First-principles data

At the DD-r2SCANH level, orthorhombic SbNO2F6 (space group Cmmm, no. 65) (4 GPa) shows a calculated smallest direct gap of 9.781 eV and a median optical excitation energy of 18.43 eV.
At the rVV10 level, monoclinic C7H13ClN2O5 (space group P21/c, no. 14) (+3.6% shear deformation between [001] and [010]) (remark: doubtful: the cell may not be fully relaxed) shows a calculated smallest direct gap of 4.233 eV.
At the DD-PBE0 level, orthorhombic CTe2 (space group Pbcn, no. 60) shows a calculated smallest direct gap of 1.857 eV.
According to HSE06, monoclinic InTlK4Cl6 (space group C2/m, no. 12) (+1.5% (010) biaxial strain, out-of-plane dimension fixed) has a calculated smallest direct gap of 4.391 eV, an energy difference ΔE with respect to the unstrained lattice of 1.777 meV/atom and an average of the two in-plane principal stresses (tension taken as positive) of 0.561 GPa.
At the evGW0@PBEsol level, triclinic BaAsP2 (space group P-1, no. 2) shows a calculated smallest direct gap of 1.430 eV.
At the WC level, orthorhombic Ti2PbBaO6 (space group Amm2, no. 38) shows a calculated smallest direct gap of 2.466 eV.
At the HSE06 level, monoclinic Ca4Sr2SeTe5 (space group C2/m, no. 12) (uniaxially strained by +1% along [010]) shows a calculated smallest direct gap of 2.988 eV, a directionally averaged hole effective mass (harmonic mean) of 0.367 m_0, an energy difference ΔE with respect to the unstrained lattice of 0.528 meV/atom and an applied uniaxial stress (σ > 0 for tension) of 0.547 GPa.
At the PBEsol level, rhombohedral ZnHg2SnTe4 (space group R3m, no. 160) shows a calculated smallest direct gap of 0.332 eV.
According to HSE06+D3(BJ), trigonal Sn3HfSe8 (space group P-3m1, no. 164) (lattice fixed to that of VSn3Se8) has a calculated smallest direct gap of 0.653 eV.
At the PBEsol level, cubic AlScLa2Se6 (space group Fm-3m, no. 225) shows a calculated smallest direct gap of 0.696 eV.
According to HSE06, monoclinic Sn2TiS4Se2 (space group C2/m, no. 12) has a calculated smallest direct gap of 1.087 eV.
According to HSE06, delafossite AlAgO2 (space group R-3m, no. 166) (uniaxially strained by +0.75% along [11-20]) has a calculated smallest direct gap of 4.188 eV, a median optical excitation energy of 6.889 eV, an energy difference ΔE with respect to the unstrained lattice of 0.556 meV/atom and an applied uniaxial stress (σ > 0 for tension) of 2.052 GPa.